Calculated properties

Crystal  Theory  Remark  C–H distance in the transition state, breaking bond [angstrom]  Magnitude of the imaginary frequency at the transition state in the rigid-slab approximation [cm^-1]  Bader charge on the adsorbate in the transition state (net) [e]  ZPE difference between transition state and initial state [eV]
the reaction Rh(CH2CHCH2)3* → Rh(CH2CHCH2)2(CH2CHCH)* + H* on Rh(111)  rev-vdW-DF2  it probably has a faster way to split  1.57  832  0.08  -0.21